Computed values

1. AlB2-type TaB2 in P6/mmm: LDA DOS within ~0.4 eV of EF 0.311 states/eV per atom
2. Pd8Ga2Ge in Immm, neutral Ga antisite on the Pd site (next to 2 Ga, 2 Ge and 8 Pd), supercell size: 33 atoms, reference: pure elements: r2SCAN formation energy E_f -0.52 eV
3. MnRu2As in Fm-3m, Co substituting for Ru, 1 in 16: SevenNet-l3i5 (machine-learned potential) energy of substitution -0.01 eV
4. titanium aluminide (TiAl) in I41/amd, neutral missing Ti atom, 36 atoms/cell: r2SCAN average displacement of first-nearest-neighbor atoms away from the defect site -0.015 Å, largest host-atom relaxation distance 0.150 Å
5. MnAuAg in I4mm: SevenNet-l3i5 (machine-learned potential) formation energy from the elements 0.02 eV/atom
6. TaP in I41md, Cl substituting for P, 1 in 18: LDA theoretical energy gap between occupied and unoccupied states 0.000 eV
7. Fe3Pd2Ni2 in P-1: HSE03 (remark: doubtful: the cells may be in different spin or electronic states, so their differences needn't come from the stated change) DOS within ~0.4 eV of EF 0.447 states/eV per atom, spin polarisation in the vicinity of the Fermi level -51.76 %, largest local magnetic moment (spin contribution) 3.338 μ_B
8. Cs2NaFeCl6 double perovskite in Fm-3m, (110) surface, 10.9 Å film: PBEsol largest local magnetic moment (spin contribution) 3.894 μ_B
9. Pt3B in P6322, S substituting for B, 1 in 6: rSCAN (remark: doubtful: it includes the strain energy of another functional's geometry) energy of substitution 1.82 eV
10. Fe3Al2Si3 in P-1, Pd on the Fe site (8-fold site), sublattice concentration 1/12: r2SCAN+rVV10 theoretical energy gap between occupied and unoccupied states 0.000 eV
11. TiCo2Sn in P4/mmm: v2-sregTM theoretical band gap 0.00 eV
12. Co2HfSi2 in I4/mmm, Ga substituting for Si, 1 in 10: r2SCAN+SOC (remark: doubtful: it includes the strain energy of another functional's geometry) energy of substitution 1.16 eV
13. In3GaN2As2 in Cm, (010) surface, 9.6 Å film: HISS theoretical band gap 1.40 eV
14. ScNi2Al2 in P4/nmm: r2SCAN+rVV10 DOS within ~0.2 eV of EF 0.582 states/eV per atom
15. BaTi2Nb2O6 in P4/mmm: r2SCAN cell parameter a 4.106 Å, c lattice constant 8.195 Å
16. Y3Ag2In in P4/mmm: HSE06 (remark: doubtful: it includes the strain energy of another functional's geometry) formation energy from the elements -0.45 eV/atom